compound, space group, theory, heat of formation [eV atom⁻¹]
CsBi2F7, Cmmm, GGA-PBEsol, -2.53
orthorhombic ordered K₀.₅Na₀.₅MgF₃, Amm2, r²SCAN, -3.52